First-principles data

Compound; Symmetry; Case; Method; Remark; Result; measured
RhSi2; C2/m; nickel-on-rhodium substitution, on 1 of 12 sublattice sites; SOGGA11; doubtful; density of states within about 0.4 eV of the Fermi level 0.256 states/eV per atom; -
CsTlCu2Cl4; I222; (010) surface, 4.0 Å film; HISS; -; computed band gap 5.2 eV; -
InGaSb2; Pmc21; (110) surface, 7.7 Å film; LDA; -; computed smallest direct gap 0.733 eV; bulk Ga0.5In0.5Sb (alloy, F-43m): band gap 0.34 eV
CeGaO3 (cerium gallate); R-3c; -; PBEsol+SOC; -; magnetic moment 0.2 μB/atom; -
AgC4N3 (silver tricyanomethanide); Ima2; -; MVS; -; "computed widest gap near the Fermi level 3.822 eV; computed gap between filled and empty levels 3.822 eV"; -
MgRh2Al; P4/mmm; -; PBEsol+DMFT; -; "largest lasting moment of a d shell in the paramagnet 0.044 μB; largest instantaneous moment of a d shell 1.064 μB; mass enhancement of the quasiparticles 1.094"; -
Ru2RhPt; P4mm; (110) surface plane, 3.8 Å thick film; WC; -; density of states within about 0.2 eV of the Fermi level 1.587 states/eV per atom; -
Ti2V2GeSi; P4mm; molybdenum-on-vanadium substitution, on 1 of 8 sublattice sites; PBEsol; -; density of states within about 0.4 eV of the Fermi level 0.585 states/eV per atom; -
NiCu; -; (001) surface slab, ~12 Å thick; HSE06; -; computed band gap 0.0 eV; -
Mg4Hf3ZrCu3AgIn4; R3m; -; PET-OMAD-S (machine-learned potential); -; volume 19 Å³/atom; -
Mo5Ge3C; P63/mcm; boron-on-carbon substitution, on 1 of 4 sublattice sites; HSE06; -; density of states within about 0.4 eV of the Fermi level 0.508 states/eV per atom; -
FeCuTi4Si4; Cm; -; r2SCAN; -; "density of states within about 0.4 eV of the Fermi level 0.619 states/eV per atom; energy of mixing from FeTi2Si2 and CuTi2Si2 in the C2/m structure 25.23 meV/atom"; -
Ni3Al; Pmmn; (100) surface, 6.1 Å film; PET-OMat-S (machine-learned potential); -; surface energy 1.9 J/m2; -
SnSi6Ge7; Cm; C substituting for Ge (site 7 of 7), 1 in 21; r2SCAN; -; "computed widest gap near the Fermi level 0.450 eV; computed gap between filled and empty levels 0.450 eV"; -
Na2H4BO4Cl; P4/nmm; Te substituting for Cl, 1 in 4; HSE06; doubtful: it includes the strain energy of another functional's geometry; substitution energy 4.2 eV; -
Sr4Au4BiSb; P4/m; -; r2SCAN; -; formation energy -0.8 eV/atom; -